Computed values

1. Al3SiCN3 in Pm, #6, start: r²SCAN, carriers: electrons: G0W0 from r²SCAN, with spin-orbit coupling where it matters, averaged at 300 K, over all directions G0W0 avg. electron mass m* 0.41 m_0